First-principles data

Within PBE+D3(BJ), a 2D sheet of MoSSe (two layers, parallel, Se over a hollow) (remark: doubtful) is found to have a valence band maximum below the vacuum level of 5.75 eV.